Computed values

## Mo3V2 in R-3m
r2SCAN meta-GGA results
minimum optical phonon frequency ω_min at the Γ point (imaginary modes negative): 211.6 cm-1